First-principles data

formula & space group & case & observed & functional & remark & result \\
\hline
monoclinic Sc$_4$SbTe$_3$ & P2/c & - & - & HSE06 & doubtful: it includes the strain energy of another functional's geometry & ΔE relative to the I4/mmm configuration 0.519 meV per atom \\
Sc4NiPt2Co & R-3m & - & - & r2SCAN & - & calculated band gap E$_g$ 0.00 eV \\
rhombohedral ordered PbS$_{0.5}$Te$_{0.5}$ & R3m & R3m order with 38% unlike pairs & - & PBEsol & - & average volume per atom 29.3 Å³/atom \\
Ba2BiAsO2Te3 & Cm & - & - & r2SCAN & - & hole conductivity effective mass (directional harmonic mean) 0.319 m₀ \\
orthorhombic FeCoNi$_6$ & Pmm2 & - & - & MEAM (force field) & - & lowest optical-branch frequency at the BZ center (negative for an imaginary mode) 148.6 cm^-1 \\
tetragonal Tl$_2$ZnF$_4$ & I4/mmm & - & - & GLLB-SC & - & electron band mass 0.53 m₀ \\
trigonal HfW$_2$Se$_8$ & P-3m1 & - & - & rev-vdW-DF2 & - & lowest optical-branch frequency at the BZ center (negative for an imaginary mode) -27.00 cm^-1 \\
Ba3SrMg4 & P4/mmm & +3% uniaxial strain along [001] & - & PBEsol & doubtful & energy relative to the unstrained structure 0.413 meV per atom \\
monoclinic Ni$_3$Pd$_3$InSn & Pm & - & - & r2SCAN & - & electronic DOS in a window of about ±0.2 eV centered on the Fermi energy 0.747 states/eV per atom \\
monoclinic Sr$_2$AuBiO$_6$ & C2/m & - & - & r2SCAN & - & polycrystalline transverse sound velocity 2.135 km/s; θ$_D$ from elastic constants 288.6 K \\
Bi2S3 & P31c & +0.8% biaxial strain in the (0001) plane & unstrained Bi2S3 (Pnma): band gap 1.3 eV (298 K) & MN12-SX & - & calculated band gap E$_g$ 1.76 eV \\
WC-type ZrTe & - & +1.2% uniaxial strain along [11-20] & - & r2SCAN-L & - & electronic DOS in a window of about ±0.2 eV centered on the Fermi energy 0.164 states/eV per atom; mean Fermi velocity ⟨v$_F$⟩ 2.597 10⁵ m/s; energy relative to the unstrained structure 0.884 meV per atom; stress along the uniaxial loading direction (positive for tension) 1.070 GPa \\
orthorhombic In$_2$W$_3$O$_{12}$ & Pbcn & -1.5% biaxial strain in the (001) plane & - & HSE06 & - & maximum first-shell bond length around oxygen 1.769 Å; strain perpendicular to the (001) plane 1.006 % \\
tetragonal SrPd$_2$GeP & I4mm & - & - & LDA & - & electronic DOS in a window of about ±0.2 eV centered on the Fermi energy 0.468 states/eV per atom \\
monoclinic KScSiSe$_2$S$_2$ & P2$_1$ & on the lattice of KYSiSe2S2 & - & HSEsol & - & calculated direct gap E$_g$,dir 2.902 eV \\
tetragonal Sr$_4$WSnO$_8$ & P4/mmm & +3% uniaxial strain along [100] & - & r2SCAN & - & calculated band gap E$_g$ 0.00 eV \\
orthorhombic Hf$_3$PbO & Cmcm & -3% biaxial strain in the (010) plane, other dimensions held & - & r2SCAN & doubtful & energy relative to the unstrained structure 33.16 meV per atom \\
trigonal In$_4$Ga$_2$P$_5$As & P3m1 & - & - & r2SCANh & - & calculated band gap E$_g$ 1.02 eV \\
tetragonal In$_4$N$_2$AsSb & P-4m2 & +1.5% uniaxial strain along [100], other dimensions held & - & optB88-vdW & - & electronic DOS in a window of about ±0.2 eV centered on the Fermi energy 0.254 states/eV per atom \\
cubic perovskite SrNbO3 & Pm-3m & +1.6% biaxial strain in the (111) plane & - & HSE06 & - & electronic DOS in a window of about ±0.2 eV centered on the Fermi energy 0.173 states/eV per atom \\
trigonal U$_4$ReOsAl$_6$ & P-3m1 & +1.5% uniaxial strain along [0001] & - & PET-OMat-S (machine-learned potential) & - & energy relative to the unstrained structure 2.033 meV per atom; stress along the uniaxial loading direction (positive for tension) 2.455 GPa \\
A15 Ti$_3$Sb & - & -1.6% biaxial strain in the (001) plane & - & PBEsol & - & electronic DOS in a window of about ±0.2 eV centered on the Fermi energy 1.620 states/eV per atom; energy relative to the unstrained structure 8.529 meV per atom; average in-plane stress (tensile positive) -4.379 GPa \\
tetragonal CoVAl & I4mm & - & - & PBEsol & - & bulk modulus 187 GPa \\
rhombohedral C$_3$H$_{12}$AlN & R3m & - & - & HSE06 & doubtful: it includes the strain energy of another functional's geometry & heat of formation -0.15 eV per atom \\
rhombohedral Ag$_2$Zn$_3$In$_3$ & R32 & - & - & r2SCAN & doubtful & electronic DOS in a window of about ±0.2 eV centered on the Fermi energy 0.205 states/eV per atom \\
orthorhombic Y$_3$Ni & Cmcm & - & - & MACE-MPA-0 (machine-learned potential) & without LO-TO splitting & highest phonon wavenumber at q = 0 (without LO–TO splitting) 151 cm^-1 \\
rhombohedral Sc$_2$Ir$_3$Pb$_2$ & R3m & - & - & optB88-vdW & - & electronic DOS in a window of about ±0.2 eV centered on the Fermi energy 0.386 states/eV per atom \\
trigonal Sc$_2$N$_3$ & P-3m1 & - & - & PBEsol & doubtful; without LO-TO splitting & highest phonon wavenumber at q = 0 (without LO–TO splitting) 473 cm^-1 \\
monoclinic Sr$_2$Ta$_2$O$_7$ & C2/m & - & - & SCAN+rVV10 & - & electron band mass 0.55 m₀ \\
monoclinic C$_{18}$H$_8$N$_4$O$_2$ & C2/m & at 4 GPa & - & r2SCAN+D3(BJ) & doubtful & electron band mass 1.57 m₀ \\
monoclinic PdTa$_2$Te$_5$Se & Cm & - & - & rVV10 & - & heat of formation -0.31 eV per atom \\
SnTe & P63/mmc & - & - & rSCAN & - & electronic DOS in a window of about ±0.2 eV centered on the Fermi energy 0.150 states/eV per atom \\